Calculated properties

formula; space group; system; method; result
Mg2BiPO6; Cmcm, #63; Ge_Bi, 1 in 4; HSE06 hybrid DFT; "length of lattice vector a 7.794 Å; b 12.00 Å; cell parameter along the c axis 5.247 Å; average nearest-neighbor distance at the 4-coordinate dopant site 1.905 Å; change in cell volume per atom -0.739 %"
In7GaPAs7; P1; Sb substituting for As (site 5 of 7), 1 in 14; r2SCAN meta-GGA; "length of lattice vector a 4.273 Å; b 7.407 Å; cell parameter along the c axis 14.67 Å; average nearest-neighbor distance at the 4-coordinate dopant site 2.729 Å; change in cell volume per atom 1.385 %"
B2NP; Pmc21, #26; Te_P, 1 in 16; r2SCAN meta-GGA; "length of lattice vector a 2.919 Å; b 5.049 Å; cell parameter along the c axis 4.803 Å; average nearest-neighbor distance at the 4-coordinate dopant site 2.134 Å; change in cell volume per atom 1.924 %"
YRh2GaSi; P4/nmm; -; r2SCAN meta-GGA; "length of lattice vector a 4.085 Å; cell parameter along the c axis 10.14 Å"